{"formula": "NaYS2", "sg": "R-3m", "case": "(11-20) surface, 3.9 Å film", "xc": "SevenNet-l3i5 (machine-learned potential)", "surface formation energy [J/m²]": 0.63}
{"formula": "Pt1 Si1 Zr1(001) surface", "sg": "Pnma", "case": "11.3 Å thick layer", "xc": "LDA", "remark": "doubtful: it includes the strain energy of another functional's geometry", "surface formation energy [J/m²]": 2.87}
{"formula": "Al1 In1 N1 Sb1(112̄0) surface", "sg": "R3m", "case": "5.8 Å thick layer", "xc": "GGA-PBE", "surface formation energy [J/m²]": 0.47}
{"formula": "Li2 Si3 Zn1(112̄0) surface", "sg": "P3m1", "case": "8.1 Å thick layer", "xc": "GGA-PBEsol", "remark": "doubtful: it includes the strain energy of another functional's geometry", "surface formation energy [J/m²]": 0.91}
{"formula": "orthorhombic NaO4Cl", "sg": "Cmcm", "case": "(001) surface, 10.7 Å film", "xc": "GGA-PBEsol", "surface formation energy [J/m²]": 0.11}
{"formula": "Bi1 Mn1(101̄0) surface", "sg": "P6₃/mmc", "case": "14.9 Å thick layer", "xc": "GGA-PBE", "surface formation energy [J/m²]": 0.65}
{"formula": "Li2Mg", "sg": "Cmcm", "case": "(100) surface, 7.3 Å film", "xc": "GGA-PBEsol", "remark": "doubtful: it includes the strain energy of another functional's geometry", "surface formation energy [J/m²]": 0.64}
{"formula": "fcc La(001) surface", "sg": "Fm3̄m", "case": "5.1 Å thick layer", "xc": "CHGNet 0.3.0 (machine-learned potential)", "surface formation energy [J/m²]": 0.52}